DFT results

formula & system & method & remark & infrared intensity (per cell, field normal to the surface) [km/mol] \\
\hline
hydroxylated α-Al$_{2}$O$_{3}$(0001) with a bridging OH density of 15.3 nm⁻² & band of the bend of OH bonded to two Al (the 3rd highest in wavenumber of 3 such; one mode per cell) at the reacting site before the step O-H* + Si(nPr)Cl3 → O-Si(nPr)Cl2* + HCl, 1.4 nm² cell & GGA-PBEsol & not checked against measurements; less sure, as it couples to atoms that were held & 7.6 \\